First-principles data

Formula & System & Theory & Isotropic ¹³C hyperfine coupling a [MHz] & Axial ¹³C hyperfine coupling b (A∥ = a + 2b) [MHz] & Net spin on the atom (in its Voronoi cell) [electrons] \\
\hline
4H-silicon carbide & defect pair of a Cl-for-C substitution and a vanadium-for-Si substitution, 4H polytype, charge +3, spin 1/2, on the quasi-cubic site of C and the quasi-cubic site of Si, about Cs symmetry, nucleus: C with 3 Si at 1.87 to 1.92 Å and 1 V at 1.88 Å, 1.88 Å from the atom with the most spin & DD-PBE0 on HSE06 geometries & -14.8 & -1.86 & -0.041 \\
diamond (carbon) & S–Si defect pair (S$_{\mathrm{C}}$–Si$_{\mathrm{C}}$), charge -1, spin 1/2, about Cs symmetry, nucleus: C with 3 C at 1.45 to 1.53 Å and 1 S at 1.72 Å, 2.98 Å from the atom with the most spin, mean of 2 alike & DD-PBE0 on HSE06 geometries & 2.58 & 1.92 & 0.020 \\